First-principles data

Calculations on MgCu2GeTe4 (I-42m) (at p = 8 GPa) with r²SCAN yield a volumetric strain of -11.35 %.